{"compound": "missing O atom near the interface of Al₂O₃ on In₀.₅Ga₀.₅As(001) terminated by cations", "system": "0.8 Å into the amorphous Al2O3 from interface 2, the lower cation-terminated (001) face of In0.5Ga0.5As against Al2O3, at a site bonded to 1 Al + 1 Ga + 1 In", "method": "DFT-HSE06", "remark": "one site in one model; a metastable level; includes a wider rearrangement of the stack; a lower structure may be missing; this method missed its lab check", "defect transition level (+2/+1) above EV of In₀.₅Ga₀.₅As [eV]": 0.36, "trap level (+2/+1) below EC of In₀.₅Ga₀.₅As [eV]": 0.16, "+2/+1 CTL referenced to the VBM of amorphous Al₂O₃ [eV]": 2.32, "depth of the (+2/+1) defect level below the conduction band edge of amorphous Al₂O₃ [eV]": 3.12}